DFT results

Formula, Symmetry, Case, Theory, Result
WZrTe4, -, sheet, DFT-PBE, mean nearest-neighbour distance 2.790 angstrom; thickness excluding van der Waals radii 3.878 angstrom; lattice parameter along the a axis 3.696 angstrom; cell length b 6.450 angstrom; average nearest-neighbor distance at the 6-coordinate Zr site 2.892 angstrom
In3Na5O4, Pmm2, "+1% uniaxial strain along [010], other dimensions held", DFT-r2SCAN, mean nearest-neighbour distance 2.248 angstrom; minimum first-shell coordination distance d_min of In 2.139 angstrom; longest In bond length in the first coordination shell 2.276 angstrom
trigonal CdS2Zn, P3m1, "+2% biaxial strain in (0001), no Poisson relaxation", DFT-PBEsol, mean nearest-neighbour distance 2.401 angstrom; minimum first-shell coordination distance d_min of Zn 2.336 angstrom; longest Zn bond length in the first coordination shell 2.420 angstrom
tetragonal MoO12W3, I4mm, "+1% biaxial strain in (001), no Poisson relaxation", DFT-PBEsol, mean nearest-neighbour distance 1.836 angstrom; minimum first-shell coordination distance d_min of W 1.756 angstrom; longest W bond length in the first coordination shell 1.919 angstrom
WC-type NbN, P-6m2, "-4.5% biaxial strain in the (0001) plane, other dimensions held", DFT-r2SCAN, mean nearest-neighbour distance 2.172 angstrom; minimum first-shell coordination distance d_min of N 2.172 angstrom; longest N bond length in the first coordination shell 2.172 angstrom
hexagonal CaPt5, P6/mmm, "+2% biaxial strain in (11-20), no Poisson relaxation", DFT-PBEsol, mean nearest-neighbour distance 2.753 angstrom; minimum first-shell coordination distance d_min of Pt 2.657 angstrom; longest Pt bond length in the first coordination shell 2.722 angstrom
trigonal CdO2Zn, P3m1, lattice parameters set to MgZnO2 values, DFT-PBEsol, mean nearest-neighbour distance 1.950 angstrom; average nearest-neighbor distance at the 4-coordinate Cd site 2.063 angstrom
monoclinic HfN3Zr2, C2/m, +6.75% [100]/[010] shear strain, DFT-PBEsol, mean nearest-neighbour distance 2.215 angstrom; minimum first-shell coordination distance d_min of Hf 2.198 angstrom; longest Hf bond length in the first coordination shell 2.287 angstrom